Simulation summary

crystal  case  theory  signed vertical distance of Nb above the clean slab's top atoms [angstrom]  off-center displacement of Nb [angstrom]  minimum Nb–Si interatomic distance [angstrom]  minimum Nb–Sc interatomic distance [angstrom]  net Bader charge of Nb [e]  maximum displacement of the host atoms [angstrom]
Nb_Si in ScSi(010) (Sc-terminated, site depth 5.4 Å)  axes c < a < b  rev-vdW-DF2  -5.21  0.18  2.57  2.77  -0.85  0.19